crystal & space group & system & method & remark & result \\
\hline
CuPt-ordered In0.5Ga0.5P & - & +3% biaxial strain in the (0001) plane & PBE+D3(BJ) & - & direction-averaged hole mass m_h (harmonic mean) 0.367 m0; strain energy per atom 18.47 meV/atom; average in-plane normal stress (+ tensile, − compressive) 4.097 GPa \\
hexagonal Mg3SeTe2 & P-6m2, No. 187 & - & LDA & - & direction-averaged hole mass m_h (harmonic mean) 0.389 m0 \\
monoclinic Sn2CSiO8 & C2, No. 5 & +1% biaxial strain in the (100) plane & PBEsol+D3(BJ) & doubtful & direction-averaged hole mass m_h (harmonic mean) 6.173 m0 \\
α-quartz SiO2 & P3221 & +2.4% biaxial strain in the (0001) plane & PBEsol+D3(BJ) & doubtful & direction-averaged hole mass m_h (harmonic mean) 3.394 m0 \\
rhombohedral ordered Ga0.5Al0.5P & R3m, No. 160 & +3% uniaxial strain along [1-100], other dimensions held & PBE & - & direction-averaged hole mass m_h (harmonic mean) 0.255 m0; strain energy per atom 8.470 meV/atom; uniaxial stress (tension positive) 4.344 GPa \\
hexagonal ordered W0.25Mo0.75S2 & P6_3/mmc, No. 194 & - & rev-vdW-DF2 & - & direction-averaged hole mass m_h (harmonic mean) 0.738 m0; Hill shear modulus 42.88 GPa; isotropic Young's modulus in the Voigt–Reuss–Hill (VRH) scheme 105.0 GPa; max. Γ phonon freq. (computed cell) 462.2 cm-1; total energy with respect to the Pmm2-ordered phase -0.385 meV/atom; Poisson's ratio ν_H in the Hill approximation 0.224 \\
trigonal Al3PAs2 & P3m1, No. 156 & - & LDA & - & direction-averaged hole mass m_h (harmonic mean) 0.261 m0 \\
trigonal ordered Cd0.25Hg0.25Zn0.5S & P3m1, No. 156 & - & r²SCAN & - & direction-averaged hole mass m_h (harmonic mean) 0.429 m0 \\
MgZn3O4 & P3m1 & - & PBEsol+D3 & - & direction-averaged hole mass m_h (harmonic mean) 0.674 m0 \\
orthorhombic Ba3HfTi2O9 & Amm2, No. 38 & -2.4% uniaxial strain along [001] & r²SCAN & doubtful & direction-averaged hole mass m_h (harmonic mean) 1.312 m0 \\
Sb2OTe2 & - & sheet, -0.75% biaxial strain in its plane & PBE+D3(BJ) & - & direction-averaged hole mass m_h (harmonic mean) 0.461 m0 \\
Al2Ge2O5 & P-3m1 & on the lattice of Sc2Ge2O5 & rev-vdW-DF2 & - & direction-averaged hole mass m_h (harmonic mean) 1.075 m0 \\
orthorhombic SrPbTi2O6 & Amm2, No. 38 & -1% biaxial strain in the (001) plane & PBEsol & - & direction-averaged hole mass m_h (harmonic mean) 0.689 m0; strain energy per atom 1.878 meV/atom; average in-plane normal stress (+ tensile, − compressive) -2.400 GPa \\
monoclinic Sc3Ga2AlN6 & Cm, No. 8 & +1.6% biaxial strain in the (100) plane, other dimensions held & PBE & - & direction-averaged hole mass m_h (harmonic mean) 0.817 m0; strain energy per atom 7.470 meV/atom; average in-plane normal stress (+ tensile, − compressive) 5.665 GPa \\
CdMgZn2Se4 & P-42m & +2.4% biaxial strain in the (110) plane & PBE+D3(BJ) & - & direction-averaged hole mass m_h (harmonic mean) 0.255 m0 \\
B3N2P & Imm2 & +0.8% uniaxial strain along [100] & r²SCAN & doubtful & direction-averaged hole mass m_h (harmonic mean) 0.376 m0 \\
rhombohedral AgBiO2 & R-3m, No. 166 & +1% biaxial strain in the (0001) plane & PBE+D3(BJ) & doubtful & direction-averaged hole mass m_h (harmonic mean) 1.536 m0 \\
cubic Cs2PdF6 & Fm-3m, No. 225 & - & LDA & - & direction-averaged hole mass m_h (harmonic mean) 3.685 m0 \\
monoclinic ordered AlP0.5As0.25Sb0.25 & Cm, No. 8 & -1.5% uniaxial strain along [010] & PBE+D3 & - & direction-averaged hole mass m_h (harmonic mean) 0.252 m0 \\
orthorhombic Cs2LiVO4 & Cmc2_1, No. 36 & +1% biaxial strain in the (001) plane & PBE+U & doubtful & direction-averaged hole mass m_h (harmonic mean) 7.180 m0 \\
ZrCoBi & F-43m & - & mBJ & doubtful & direction-averaged hole mass m_h (harmonic mean) 1.303 m0 \\
HfZrNi2Sn2 & R3m & +2% uniaxial strain along [0001] & PBE & - & direction-averaged hole mass m_h (harmonic mean) 0.584 m0; strain energy per atom 4.242 meV/atom; uniaxial stress (tension positive) 3.418 GPa \\
triclinic Li2BiAsCl12 & P-1, No. 2 & - & r2SCAN+SOC & doubtful & direction-averaged hole mass m_h (harmonic mean) 5.633 m0 \\
Cs5LiS6 & Amm2 & - & r²SCAN & doubtful & direction-averaged hole mass m_h (harmonic mean) 2.741 m0 \\